Within PBE+D3(BJ), H₂CdO₂ (P3m1) is found to have an E − E(P3̄m1) of 184.1 meV per atom.

Hg₃SiO₅ (P4/nmm) (at the lattice parameters of Cd₃SiO₅) was studied in mBJ, where its computed minimum direct band gap equals 0.889 eV.

TiTaN₂ (R3̄m) was studied in MACE-MPA-0 (machine-learned potential), where its shear modulus (VRH average) equals 100.9 GPa, its Hill Young's modulus E_H equals 269.1 GPa, its elastic tensor component C11 equals 412.9 GPa, its elastic tensor component C12 equals 177.8 GPa, its elastic tensor component C13 equals 229.0 GPa and its elastic tensor component C33 equals 333.2 GPa.

SnGe₃O₈ (Pmmm) was studied in SevenNet-0 (machine-learned potential), where its volume per atom equals 10.5 Å³/atom.

Within PBEsol, WCo2Al (Fm-3m) (spins alternating (001) planes) is found to have a computed E_g of 0.00 eV.

As measured, unstrained CdO (rocksalt, Fm-3m) has a band gap of 0.84 eV (300 K, indirect). Within r²SCAN, B1 CdO (+1.6% [110] uniaxial strain) is found to have a computed E_g of 0.00 eV.

Within vdW-DF-cx, a 2D sheet of SnI₂ is found to have a formation enthalpy of -0.89 eV per atom.

Within PBEsol, Zr7NbN8 (C2/m) is found to have a formation enthalpy of -1.87 eV per atom.

Within PBE0, Cd₃ZnO₄ (C2/m) (remark: doubtful: it includes the strain energy of another functional's geometry) is found to have a configurational energy (C2/m ordering taken as zero) of -0.008 meV per atom.

KIr4O8 (I4/m) was studied in vdW-DF2, where its computed E_g equals 0.00 eV.

Within SevenNet-l3i5 (machine-learned potential), LuScTa2O8 (P2) is found to have a compression modulus of 160 GPa.

Experimentally, unstrained CsCl (Pm-3m) has a band gap of 8.3 eV. Within B3PW91, B2 CsCl (biaxial ε_∥ = -1.5%, (111) plane) is found to have a computed minimum direct band gap of 7.210 eV.

Within LDA, KLaTi₂O₆ (P4/mmm) (remark: doubtful) is found to have a directionally averaged hole effective mass (harmonic mean) of 1.157 mₑ.

Within MACE-MPA-0 (machine-learned potential), HfZr₇N₈ (C2/m) is found to have a wavenumber of the lowest-lying optical phonon at the Brillouin zone centre (negative if imaginary) of 100.3 cm⁻¹.

Within PET-OMAD-S (machine-learned potential), Hg₃SeTe₂ (P3m1) is found to have a shear modulus (VRH average) of 11.81 GPa, a Hill Young's modulus E_H of 32.44 GPa, an elastic tensor component C11 of 62.78 GPa, an elastic tensor component C12 of 33.81 GPa, an elastic tensor component C13 of 30.40 GPa and an elastic tensor component C33 of 69.97 GPa.

Within GFN1-xTB (tight binding), Ga₂AlP₃ (I4̄m2) (biaxial ε_∥ = +0.75%, (001) plane) (remark: without LO-TO splitting) is found to have an ω_max(Γ) of 380 cm⁻¹.

Within LDA, WReSe₄ (P6̄m2) is found to have a net magnetization of 0.04 Bohr magnetons per atom.

Mn₂InCrO₅ (P6₃/mmc) was studied in r²SCAN, where its net magnetization equals 1.45 Bohr magnetons per atom.

La₂NiInSb₄ (P4̄m2) was studied in PBE, where its electronic DOS in a window of about ±0.2 eV centered on the Fermi energy equals 0.301 states/eV per atom.

LaZn (Pm-3m) was studied in r²SCAN, where its compression modulus equals 49 GPa.

IrCoSi₄ (R3̄m) was studied in PET-OMat-S (machine-learned potential), where its elastic tensor component C44 equals 62.74 GPa.

SnSrZr2O6 (Cmmm) was studied in MS2, where its computed E_g equals 2.34 eV.

Within SevenNet-l3i5 (machine-learned potential), AlScTa2O8 (P2) (+2% uniaxial strain along [001]) is found to have a volume per atom of 11.2 Å³/atom.

Hf₄Co₇Ge₆ (Im3̄m) was studied in r²SCAN (remark: doubtful: it includes the strain energy of another functional's geometry), where its formation enthalpy equals -0.52 eV per atom.